DFT results

At the DFT (r2SCAN) level, Rb₂AgF₅ [P4/mmm] shows a formation enthalpy of -2.2 eV/atom.
At the DFT (r2SCAN) level, Ca2LaSbN [P4/mmm] shows a modulus of elasticity in shear of 45.4 GPa, an elastic modulus of 111 GPa, a Poisson's ratio of 0.23, a ρ of 4.89 g/cm3, a bulk modulus (K) of 67.8 GPa and an A^U of 0.14.
At the DFT (r2SCAN) level, La2Ni3IrAs4 [P-4m2] shows a DOS at the Fermi level of 0.35 per eV per atom.
At the DFT (r2SCAN) level, NZP-type rubidium zirconium phosphate shows an O 2p orbital occupancy per atom of 5.0 and a band center ε_2p − E_VBM of occupied O states of -2.63 eV.
At the r²SCAN+U level, Rb₂TlCo₂F₇ [Imm2] shows an E_hull of 18 meV per atom, a ρ of 5.53 g/cm3 and a spin-orbit-corrected formation energy per atom of -2.514 eV/atom.
According to r²SCAN+U, Ca₃CoScO₆ [R3̄c] has a ratio of bulk to shear moduli (K/G) of 1.65, a longitudinal acoustic velocity of 7.83 km/s, a transverse sound velocity of 4.53 km/s, a mean sound velocity vm of 5.03 km/s, a T_Debye of 663 K and a κ_min of 1.8 W m-1 K-1.
At the r²SCAN+rVV10 level, Ba₆Sb₂PI₃ [C2/m] shows a formation enthalpy of -1.7 eV/atom.
According to DFT (r2SCAN), Ba2IrPtGe [P4/nmm] has an EFG tensor eigenvalue Vzz for Ge of -1.75 ×10²¹ V/m², a germanium electric field gradient (EFG) asymmetry parameter of 0.00, a size of the Ge NMR quadrupolar coupling CQ of 8.31 MHz and a highest nuclear quadrupole resonance frequency of germanium of 1.38 MHz.
According to DFT (r2SCAN), Ba2Zn(P3O9)2(O2)5 [C2/c] has a mean Ba Bader volume of 25.0 Å³, a mean Zn Bader volume of 12.2 Å³, a mean P Bader volume of 3.0 Å³ and a mean O Bader volume of 16.9 Å³.
At the DFT (r2SCAN) level, cesium chlorochromate [Pnma] shows an E(VB) − E(VB−1) of 0.00 eV.
At the r²SCAN+U level, Ca3Mo2O7 [Cc] shows a CBM effective mass of 8.20 mₑ.
According to hybrid DFT (HSE06), AuScTe₂ [Amm2] has a calculated electronic band gap Eg with SOC included of 0.00 eV.
According to DFT (r2SCAN), the Mössbauer hyperfine parameters of 99Ru in Sc₂MoRu₃ [Cmmm] has an average Mössbauer isomer shift (IS) referenced to ruthenium metal of -0.04 mm/s.
At the DFT (r2SCAN) level, La₃Ir₄Ge₄ [Immm] shows a reflectance at 450 nm of 45 %, a reflectance at 550 nm of 45 %, a reflectance at 633 nm of 48 % and a reflectance at 650 nm of 48 %.
According to DFT (r2SCAN), Sr₂SiS₄ [P2₁/m] has an elastic stiffness C46 of -3.8 GPa.
According to DFT (r2SCAN), Pt₄AgZn₅ [P4/mmm] has a mean Pt Bader volume of 18.3 Å³, a mean Ag Bader volume of 17.8 Å³ and a mean Zn Bader volume of 10.8 Å³.
According to hybrid DFT (HSE06), Li₂HfS₃ [C2/c] has a calculated smallest valence-to-conduction band separation at the same k-point of 2.33 eV, a calculated electronic band gap Eg with SOC included of 2.21 eV and a calculated lowest direct bandgap including spin-orbit interaction of 2.34 eV.
According to DFT (r2SCAN), Ca₂Cu₃Si₂ [C2/m] has a bare conduction-electron plasma energy Ep of 4.06 eV, a lowest unscreened intraband plasma energy over electric-field directions of 3.05 eV, an energy of the lowest plasmon mode of 14.00 eV, a negative of the ratio of the real to the imaginary part of the permittivity at 633 nm of 0.26, a solar absorptivity of the opaque material of 46 % and a visible light transmittance of a 10 nm film of 34 %.
At the r²SCAN+rVV10 level, Ba₅PdP [P2₁/m] shows a calculated E_gap of 0.0 eV.
According to DFT (r2SCAN), Ti₂RhC [R3̄m] has a DOS at the Fermi level of 0.59 per eV per atom.
At the DFT (r2SCAN) level, Mo₂Ga₅ [P4/mbm] shows a mean Mo Bader volume of 16.0 Å³ and a mean Ga Bader volume of 15.8 Å³.
At the DFT (r2SCAN) level, Ca₂Zn(BO₃)₂ [C2/m] shows a Zn 3d orbital occupancy per atom of 9.9, a band center ε_3d − E_VBM of occupied Zn states of -4.29 eV, a B 2p orbital occupancy per atom of 1.0, a band center ε_2p − E_VBM of occupied B states of -4.70 eV, an O 2p orbital occupancy per atom of 5.1 and a band center ε_2p − E_VBM of occupied O states of -2.97 eV.
According to DFT (r2SCAN), SmMnB₄ [Pbam] has an elastic stiffness C11 of 478 GPa, an elastic stiffness C12 of 47.5 GPa, an elastic stiffness C13 of 69.9 GPa, an elastic stiffness C22 of 470 GPa, an elastic stiffness C23 of 68.6 GPa and an elastic stiffness C33 of 312 GPa.
At the DFT (r2SCAN) level, the Mössbauer hyperfine parameters of 193Ir in Sc₃NiIr₂ [Cmmm] shows an Ir isomer shift relative to Ir metal of 1.57 mm/s.
At the DFT (r2SCAN) level, Na₂CeBiS₄ [P2/m] shows an energy separation to the next valence band of the same spin of 1.59 eV and a separation of the valence-band edges of the two spin channels of 1.60 eV.
At the DFT (r2SCAN) level, UPd₂Ge₂ [I4/mmm] shows an interband ε2 averaged over 800–2500 nm of 33.
At the DFT (r2SCAN) level, Fe₄CoPd₁₅ [P4/mmm] shows a plasma frequency of 5.34 eV, a √⟨v_F²⟩ of 5.37 ×10⁵ m/s, a product of resistivity and mean free path of 12.5 ×10⁻¹⁶ Ω m², a min. plasma freq. of 5.29 eV, a largest intraband plasma frequency of 5.37 eV and a ρ0λ along the best axis of 11.8 ×10⁻¹⁶ Ω m².
At the r²SCAN+rVV10 shifted to the HSE06 gap level, Cs3Li2PuBr9 [P-3m1] shows a calculated E_onset − Eg of 0.41 eV, a lowest photon energy with direct absorption coefficient α_dir ≥ 10 μm⁻¹ of 4.49 eV, a direct-transition absorption coefficient α(589 nm) of 3.8 per μm and an ideal solar conversion efficiency of a 0.5 micron thick PV cell without phonon-assisted absorption of 22.1 %.
At the DFT (r2SCAN) level, MoPt₃Zn₂ [P4/mmm] shows a Mo 4d orbital occupancy per atom of 5.2, a mean energy of the filled molybdenum 4d states measured from the Fermi level of -3.03 eV, a Pt 5d orbital occupancy per atom of 9.1, a mean energy of the filled platinum 5d states measured from the Fermi level of -3.86 eV, a Zn 3d orbital occupancy per atom of 10 and a mean energy of the filled zinc 3d states measured from the Fermi level of -7.53 eV.
At the DFT (r2SCAN) level, SrPt₂Ge [Pnma] shows a formation enthalpy of -0.8 eV/atom.
According to DFT (r2SCAN), Zr7Te [Fm-3m] has an Im ε_inter at ħω = 0.5 eV of 97, an Im ε_inter at ħω = 0.75 eV of 63, an Im ε_inter at ħω = 1 eV of 30, an Im ε_inter at ħω = 1.25 eV of 21, an Im ε_inter at ħω = 1.5 eV of 26 and an Im ε_inter at ħω = 2 eV of 20.
According to DFT (r2SCAN), Pb8Cd(BO3)6 [R-3] has a ratio of bulk to shear moduli (K/G) of 3.38, a longitudinal acoustic velocity of 2.86 km/s, a transverse sound velocity of 1.32 km/s, a mean sound velocity vm of 1.48 km/s, a T_Debye of 177 K and a κ_min of 0.49 W m-1 K-1.